Calculated properties

- CaMg8Tc(CN2)10 (No. 164): r2SCAN V/N 11.1 Å³ per atom
- BaCrS2 (No. 129): r2SCAN V/N 24.4 Å³ per atom
- Ni3Pd5Ag (No. 107): PBEsol V/N 13.5 Å³ per atom
- LuCr2Mo5O12 (P1): r2SCAN+U V/N 11.6 Å³ per atom
- Zn3VO5 (No. 29): r2SCAN+U V/N 11.3 Å³ per atom
- V6IrSi (No. 200): revTPSS V/N 13.0 Å³ per atom
- SnP2S7 (P2/c): r2SCAN+rVV10 V/N 26.9 Å³ per atom
- FeNb3Se8 (P-3m1): r2SCAN+rVV10 V/N 22.1 Å³ per atom
- Mg2ZrAu (No. 143): r2SCAN V/N 20.3 Å³ per atom
- BaTa3Zn5 (No. 183): r2SCAN V/N 18.9 Å³ per atom
- GaS2 (No. 60): r2SCAN+rVV10 V/N 22.1 Å³ per atom
- Ti17W16B32C17 (P-6m2): r2SCAN V/N 9.3 Å³ per atom
- Co2Sb2Se5 (No. 11): r2SCAN+rVV10 V/N 20.9 Å³ per atom
- CoGa6O (No. 2): r2SCAN V/N 16.0 Å³ per atom
- CoNi2B3 (No. 63): r2SCAN V/N 7.8 Å³ per atom
- Bi2WTe5 (P-1): r2SCAN+rVV10 V/N 31.8 Å³ per atom